First-principles data

* Ru2InGa3 (C2): r²SCAN shear modulus 70 GPa, Young's modulus 185 GPa
* LiClO4 (Pna21): r²SCAN (remark: without LO-TO splitting) highest zone-center phonon frequency 1200 cm⁻¹
* La2In2Bi (No. 194): r²SCAN+rVV10 net magnetic moment 0.0 μB per atom
* Sr2SiS4 (No. 4): r²SCAN, of the electrons alone, at long wavelengths refractive index 2.084, birefringence 0.010
* NbZnB4 (Immm): r²SCAN net magnetic moment 0.0 μB per atom
* InVSe2 (No. 187): r²SCAN+rVV10 largest atomic moment 1.01 μB, magnetisation 0.00 T, size of the spin polarisation at Fermi level 0.0 %, lead of parallel spins over the best other order -39.7 meV per magnetic atom
* RbY2CuS4 (No. 63): r²SCAN share of the lattice thermal conductivity that is tunnelling between modes in r2SCAN at 300 K 5 %, ratio of the best direction's lattice thermal conductivity to the worst's at 300 K by the Boltzmann equation in r2SCAN 1.83, lattice thermal conductivity in its worst direction at 300 K by the Boltzmann equation in r2SCAN 2.42 W/(m K), mean width of the phonons, as a share of their frequency, in r2SCAN at 300 K 1.9 %, lattice thermal conductivity in its best direction at 300 K by the Boltzmann equation in r2SCAN 4.43 W/(m K), free path beyond which half of the heat is carried at 300 K by the Boltzmann equation in r2SCAN 38.1 nm
* BaCd2Sn2 (No. 139): r²SCAN net magnetic moment 0.0 μB per atom
* IrOsO2Br4 (No. 12): optB86b-vdW volume 21 Å³ per atom
* Na5SbF4 (P-3m1): r²SCAN+rVV10 width of the clear window above the lowest plasmon 0.02 eV, width of the hyperbolic range of photon energy 1.53 eV, chroma C* 18, lightness L* 68, redness a* -18, yellowness b* 1
* LiCuSn2 (No. 164): r²SCAN volume 21 Å³ per atom
* ZrO2 (No. 11): r²SCAN electronic permittivity by r2SCAN 4.75 [observed: ZrO2 (phase not stated): electronic permittivity 4.8 (from refractive index squared)]
* C14 HfOs2: r²SCAN volume 17 Å³ per atom
* CsCaTaO4 (No. 129): r²SCAN formation energy -3.0 eV per atom
* PbTeO3 (No. 14): G0W0 from r²SCAN (with r²SCAN's spin-orbit coupling added) calculated least direct gap by G0W0 with spin-orbit coupling 3.67 eV, calculated excess of the least direct gap over the band gap by G0W0 with spin-orbit coupling 0.03 eV
* CoPtO2 (No. 194): r²SCAN, for the best-conducting or the mean polarisation energy of the lowest plasmon for the best-conducting or the mean polarisation 5.21 eV
* o-SiP2 (No. 62), temperature: 300, bands: hse06, carriers: holes, doping: 19: AMSET without the carriers' screening of phonons (r²SCAN's bands fitted to HSE06's, with spin-orbit coupling) Seebeck coefficient with 10¹⁹ holes per cm³ at 300 K by AMSET 414 μV/K
* ThHO (No. 216): r²SCAN+rVV10 density 9.67 g/cm³, cohesive energy 6.09 eV/atom, states at Fermi level 0.584 per eV per atom
* Ti4CNH2 (No. 166): r²SCAN plasma energy in r2SCAN 3.47 eV, resistivity at 300 K of a square wire 8 nm wide in r2SCAN 59.1 μΩ cm, phonon-limited resistivity at 77 K by Ziman's formula in r2SCAN 4.26 μΩ cm, rise of the phonon-limited resistivity with temperature at 300 K in r2SCAN 0.436 % per K, Drude lifetime of the electrons at 300 K in r2SCAN 9.5 fs, ratio of the highest to the lowest resistivity by direction 1.16
* Ca4SmO(BO3)3 (No. 8): r²SCAN static dielectric constant 11
* SrNdON (No. 123): r²SCAN formation energy -2.2 eV per atom
* Cd2ZnSi2O7 (No. 113): r²SCAN hole mass in the heaviest direction 12.74 mₑ, holes' distance to the next band at their edge 0.07 eV, electrons' least distance to the next band, among the states near their edge 2.83 eV, holes' least distance to the next band, among the states near their edge 0.00 eV, distance from the electrons' edge to the other spin's 0.00 eV, distance from the holes' edge to the other spin's 0.00 eV
* LuZnF5 (No. 8): HSE calculated least direct gap 7.87 eV
* Na2YInO4 (No. 12): r²SCAN volume 13 Å³ per atom